DFT results

bare Si(100) slab with p(2×2) dimer buckling, S atom (bonded to O and 2 Cl) of intact adsorbed SOCl2, 0.85 nm⁻² coverage by r2SCAN on r2SCAN+rVV10 geometries (remark: at best metastable, as a reacted form is lower; a bond of the surface opens) => Bader charge on S in the ground state 0.80 e
(101) surface of α-cristobalite SiO2 with a single-silanol density of 4.9 nm⁻², S atom (in Cl3HMoS; bonded to H and Mo) of the adsorbed product of the step O-MoCl4* + H2S → O-MoCl3(SH)* + HCl (earlier: MoCl5 binds at O-H and loses Cl as HCl), 0.61 nm⁻² coverage by r2SCAN on r2SCAN+rVV10 geometries (remark: the product may have lower forms) => Bader charge on S in the ground state -0.24 e, QTAIM charge of S in the presence of the core hole, including the hole's charge -0.20 e, Bader electron gain ΔN of the adsorbate in response to core ionization (overestimates the transferred charge) 0.19